We ran LAK ΔSCF on r²SCAN geometries on an O atom (neighbours Ga at 1.81 Å (which has 4 O), Ga at 1.86 Å (3 O), In at 2.14 Å (6 O); 3.06 Å from the defect) at an O vacancy (charge 0; the missing O was bonded to 1 Ga and 2 Zn; nearest metals Ga at 1.4 Å, Zn at 1.8 Å, Ga at 2.9 Å, Zn at 3.1 Å and Ga at 3.8 Å) in amorphous InGaZnO4 of low density (5.53 g/cm³) (remark: not checked against measurements; a learned potential made the glass) and found that its O 1s core-level shift (CLS) from the mean O binding energy in the pristine film is -0.34 eV.